Computed values

| Crystal | System | Method | Remark | Electronic reaction energy [eV] | Reaction free energy with each gas at 1 bar (200 °C) [eV] | Reaction free energy with each gas at 1 bar (300 °C) [eV] | Reaction free energy with each gas at 1 bar (400 °C) [eV] |
|---|---|---|---|---|---|---|---|
| reaction 1/2 NiSi(s) + SiH2Cl2(g) → 1/2 NiSi2(s) + 1/2 SiCl4(g) + H2(g) | - | r2SCAN+rVV10//rev-vdW-DF2 | not checked against measurements | -0.14 | -0.33 | -0.36 | -0.39 |
| the reaction Mo(acac)3(g) + 27/10 SiH4(g) → Mo(s) + 27/10 SiH3OC(CH3)(CHC(CH3)(O))(g) + 3/10 CO2(g) + 6/5 CH4(g) | acac: acetylacetonate | RPBE//rev-vdW-DF2 | this method missed its lab check, putting depositions too far uphill | -0.95 | -1.34 | -1.47 | -1.59 |
| reaction Ru(s) + RuO4(g) → 2 RuO2(s) | - | rev-vdW-DF2 | this method missed its lab check, putting depositions too far uphill | -3.74 | -2.61 | -2.39 | -2.17 |
| reaction 3 MoBr4(g) + 7 SiHCl3(g) + H2(g) → Mo3Si(s) + 6 SiBr2Cl2(g) + 9 HCl(g) | - | r2SCAN+rVV10//rev-vdW-DF2 | this method missed its lab check, putting depositions too far uphill | 0.59 | -1.54 | -1.97 | -2.39 |
| reaction 3 Ir(acac)3(g) + 10 SiH2I2(g) → Ir3Si5(s) + 5 SiI4(g) + 9/2 CH3CHCH2(g) + 9 CH2CO(g) + 9/2 C2H4(g) + 9/2 CO2(g) + 10 H2(g) | acac: acetylacetonate | RPBE//rev-vdW-DF2 | this method missed its lab check, putting depositions too far uphill | 4.40 | -14.95 | -18.54 | -22.11 |
| reaction Rh(C2H4)2Cp(g) + 49/2 O3(g) → Rh(s) + 9 CO2(g) + 49/2 O2(g) + 13/2 H2O(g) | - | optB88-vdW//rev-vdW-DF2 | this method missed its lab check, putting depositions too far uphill | -85.36 | -94.82 | -96.89 | -98.91 |
| the reaction 3 Rh(CH2CHCH2)(CO)2(g) + 8 SiH3Cl(g) → Rh3Si4(s) + 3 CH3CHCH2(g) + 4 SiCl2(g) + 6 CO(g) + 21/2 H2(g) | - | optB88-vdW//rev-vdW-DF2 | this method missed its lab check, putting depositions too far uphill | 2.13 | -5.92 | -7.47 | -9.01 |
| the reaction Ir(CH2CHCHCH2)Cp(g) + 18 HCOOH(g) → Ir(s) + 27 CO(g) + 29/2 H2(g) + 9 H2O(g) | - | optB88-vdW//rev-vdW-DF2 | this method missed its lab check, putting depositions too far uphill | 25.35 | -0.41 | -4.86 | -9.32 |
| reaction 4 CoAl(s) + Co(iPr-dad)2(g) → 4 AlN(s) + 5 Co(s) + 8 C(s) + 8 CH4(g) | iPr-dad: 1,4-diisopropyl-1,4-diazabutadiene | rev-vdW-DF2 | this method missed its lab check, putting depositions too far uphill | -12.35 | -17.13 | -17.98 | -18.80 |
| the reaction 2 RhCp(CO)2(g) + 11 AlH(CH3)2(g) → Rh2Al9(s) + 2 AlCp(g) + 5/2 C2H2(g) + 4 CO(g) + 2 H2(g) + 17 CH4(g) | - | rev-vdW-DF2 | this method missed its lab check, putting depositions too far uphill | -9.80 | -15.07 | -16.26 | -17.40 |
| reaction Co(acac)2(g) + 2/3 Si3H8(g) → CoSi2(s) + 2 CH3CCH(g) + 2 HCHO(g) + 2 CO(g) + 11/3 H2(g) | acac: acetylacetonate | r2SCAN+rVV10//rev-vdW-DF2 | this method missed its lab check, putting depositions too far uphill | 7.86 | 1.56 | 0.42 | -0.71 |
| reaction 2 Ni(CH2CHCH2)2(g) + SiH3CH3(g) → Ni2Si(s) + 7/2 CH3CHCH2(g) + 1/2 CH2CCH2(g) + CH3(g) | - | optB88-vdW//rev-vdW-DF2 | this method missed its lab check, putting depositions too far uphill | -1.82 | -3.40 | -3.75 | -4.09 |
| reaction 2 RuAl(s) + Al(CH3CH(CH2)CH3)3(g) → Ru2Al3(s) + 21/4 C(s) + 27/4 CH4(g) | - | rev-vdW-DF2 | this method missed its lab check, putting depositions too far uphill | -3.47 | -7.30 | -8.00 | -8.69 |
| reaction Ru(acac)2(CO)2(g) + 3 HCHO(g) → Ru(s) + 3 C2H2(g) + 9 CO(g) + 7 H2(g) | acac: acetylacetonate | rev-vdW-DF2 | this method missed its lab check, putting depositions too far uphill | 16.85 | 4.54 | 2.40 | 0.26 |
| NbI5(g) + 13/2 SiH2I2(g) → NbSi2(s) + 9/2 SiI4(g) + 13/2 H2(g) | - | RPBE//rev-vdW-DF2 | this method missed its lab check, putting depositions too far uphill | -1.01 | -2.31 | -2.54 | -2.78 |
| the reaction Ru(chd)(CO)3(g) + SiHCl3(g) → RuSi(s) + C6H6(g) + 3 CO(g) + 3 HCl(g) | chd: 1,3-cyclohexadiene | optB88-vdW//rev-vdW-DF2 | this method missed its lab check, putting depositions too far uphill | 3.83 | 0.12 | -0.57 | -1.25 |